DFT results

V2MgO3 (space group I4/mmm) | r2SCAN+U | shear modulus: 109 GPa | Young's modulus: 273 GPa
AlPON2 (space group C2/c), (11-1) surface | DFT-r2SCAN | surface energy: 1.6 J/m2